Q: What does r²SCAN+rVV10 give for a-Ge₀.₅₉Ta₀.₃₁Zr₀.₀₅Te₀.₀₅O₂.₁₅₅ (remark: a learned potential made the glass)?
A: The mass density is 5.327 g/cm^3, the modulus of elasticity is 65.1 GPa, the average coordination number of the cations is 4.70, the mean bond length is 1.857 angstrom and the E_form is -2.22 eV per atom.

Task: estimate the DFT (r2SCAN) result for a-Ti₀.₉₁Bi₀.₀₉O₁.₉₅₅ (remark: a learned potential made the glass).
Answer: low-frequency dielectric constant 31.2

Q: What does r²SCAN with HSE06's shift give for a-Ge₀.₂₆Te₀.₅Se₀.₂₄ (remark: a learned potential made the glass; this method failed a lab check: Tauc gap, between like materials)?
A: The calculated E_Tauc is 0.860 eV.

Q: What does r²SCAN with HSE06's shift give for a-La₀.₅₁Nb₀.₄₉O₁.₉₉ (remark: a learned potential made the glass)?
A: The calculated E_Tauc is 4.62 eV and the refractive index at a wavelength of 633 nm is 2.106.

Task: estimate the a learned potential result for a-Al₀.₄₄La₀.₃₆Si₀.₂O₁.₆.
Answer: mass density 4.200 g/cm^3, number density 70.61 atoms/nm³ and average coordination number of the cations 5.206

Task: estimate the DFT (r2SCAN) result for a-Ti₀.₆Nb₀.₄O₂.₂ (remark: a learned potential made the glass).
Answer: low-frequency dielectric constant 28.1

Task: estimate the DFT (r2SCAN) result for a-Si–Te (50 at.% Si and 50 at.% Te) (remark: a learned potential made the glass).
Answer: low-frequency dielectric constant 12.2

Task: estimate the r²SCAN with HSE06's shift result for a-Si₀.₆Al₀.₄O₁.₈ (remark: a learned potential made the glass).
Answer: calculated E_Tauc 6.40 eV and refractive index at a wavelength of 633 nm 1.509